| Crystal | System | Functional | Remark | Result |
|---|---|---|---|---|
| amorphous multicomponent oxide with In, Ga and Zn cations in a mole ratio of 1:3:6 | O atom (bonded to 1 In and 3 Zn at 1.98 to 2.09 Å), melt-quench model no. 8, without defects | r²SCAN | such values missed their lab check; a learned potential made the glass | C_Q (e²qQ/h) of ¹⁷O 1.32 MHz; asymmetry parameter of the nuclear quadrupole interaction 0.21 |
| In-Ga-O in the amorphous phase (In:Ga at. ratio 1:1) | O atom (bonded to 2 In and 1 Ga; to 1 In and 2 Ga without the defect; 1.81 Å from the defect) at an O vacancy with one H 3.7 Å away (charge -1; as H on metal; the missing O was bonded to 1 In and 2 Ga; the metals nearest to the vacant site are In at 1.5 Å, In at 2.0 Å, In at 2.4 Å, In at 3.3 Å and Ga at 3.3 Å) | HSE06 on r2SCAN geometries | such values missed their lab check; a learned potential made the glass; it may ionize in a larger cell; metals trap two of the electrons, and in HSE06 such forms are almost never as stable as charge +1 | C_Q (e²qQ/h) of ¹⁷O 5.46 MHz |
| amorphous In-Ga-Zn oxide (In:Ga:Zn = 1:4:1) | O atom (bonded to 3 Ga; 3.65 Å from the defect) at interstitial H (charge +1; as a hydroxyl; nearest metals Zn at 2.5 Å, Ga at 2.5 Å, Ga at 2.6 Å, Zn at 2.6 Å and Ga at 2.7 Å) | HSE06 on r2SCAN geometries | such values missed their lab check; a learned potential made the glass | C_Q (e²qQ/h) of ¹⁷O 4.98 MHz |
| amorphous In-Ga-Zn oxide (In:Ga:Zn = 4:1:1) | O atom (bonded to 4 In; 3.46 Å from the defect) at interstitial H (charge -1; as a hydroxyl; nearest metals Zn at 2.4 Å, In at 2.5 Å, Zn at 2.7 Å, In at 2.8 Å and In at 3.0 Å) | HSE06 on r2SCAN geometries | such values missed their lab check; a learned potential made the glass; it may ionize in a larger cell; metals trap two of the electrons, and in HSE06 such forms are almost never as stable as charge +1; the sign means little, as η is near 1 | C_Q (e²qQ/h) of ¹⁷O -1.87 MHz |